Task: estimate the DFT-HSE06 result for the (113) orthorhombic Cu2MgSiSe2S2 surface (Fmm2) (Cu termination above S, from the bulk band edges).
Answer: conduction band minimum below the vacuum level 3.4 eV

Q: What does r²SCAN with HSE06 band edges give for silicon on the boron site (Si_{B}) in rhombohedral BaAl2O(BO3)2 (R32) (growth conditions giving the lowest defect formation energy)?
A: The formation energy for EF in the middle of the band gap is 2.07 eV.

Task: estimate the DFT-r2SCAN result for the (101) tetragonal HfCo2Si2 surface (I4/mmm) (half a layer of Hf termination above Co).
Answer: mean of the two principal surface stresses (tension positive) 0.4 N/m

Q: What does DFT-r2SCAN give for the (101) tetragonal CaCu2P2 surface (I4/mmm) (P termination above Cu)?
A: The electron work function is 4.9 eV.

Q: What does r²SCAN with HSE06 band edges give for a Pr-for-In substitution in Cu₂InGaS₄ (copper indium gallium sulfide) (I4̄) (Δμ at the growth limit of lowest defect ΔH_f)?
A: The formation energy at the VBM for charge state 0 is 1.26 eV and the formation energy at the VBM for charge state -1 is 3.86 eV.

Q: What does r²SCAN with HSE06 band edges give for C on Al's site in T2-MgAl2C2 (P-3m1) (in the growth that favours it most)?
A: The formation energy at the VBM for charge state +1 is 2.70 eV, the formation energy at the VBM for charge state 0 is 4.38 eV, the formation energy at the VBM for charge state -2 is 8.49 eV and the formation energy at the VBM for charge state -3 is 11.09 eV.

Task: estimate the PBE0 result for gallium on the silicon site complexed with zirconium on the silicon site (Ga_{Si}–Zr_{Si}) in α-quartz SiO2 (remark: the host may rearrange around Ga_Si–Zr_Si(+1)).
Answer: charge-state transition level (+1/0) referenced to the VBM 0.69 eV

Task: estimate the DFT-HSE06 result for Cl on C's site in B4C (Cm) (site 2a at 0.57 0 0.92).
Answer: zero-phonon transition energy for hole capture by the q = 0 defect 2.23 eV, relaxation energy E_rel (hole capture, initial charge 0) 0.30 eV, ⟨ħω⟩ (h⁺ capture, initial q = 0) 75 meV, classical barrier ΔEb for non-radiative hole capture in the 0 charge state 3.16 eV, vertical emission energy for radiative hole capture by the 0 state 1.94 eV and luminescence band width at 300 K for capture of a hole by the defect with charge 0 0.37 eV

Q: What does DFT-r2SCAN give for the (211) orthorhombic CrN surface (Immm) (N termination above Cr)?
A: The local magnetic moment of the topmost Cr atoms is 1.88 μ_B.

Task: estimate the DFT-r2SCAN result for the (111) cubic Laves phase YCo2 surface (Co termination above Y).
Answer: electron work function 3.0 eV

Q: What does DFT-HSE06 give for boron at a substitutional site complexed with tellurium at a substitutional site (B_{Si}–Te_{Si}) in diamond cubic Si (Fd-3m) (remark: shallow levels aren't counted)?
A: The most positive stable charge state is 1 e and the most negative stable charge state is 0 e.

Task: estimate the DFT-HSE06 result for Br on As's site in ZB InAs.
Answer: charge-state transition level (+2/+1) referenced to the VBM 0.41 eV, charge-state transition level (+2/+1) under the CBM 0.01 eV, charge-state transition level (+1/0) referenced to the VBM 0.43 eV and charge-state transition level (+1/0) under the CBM 0.00 eV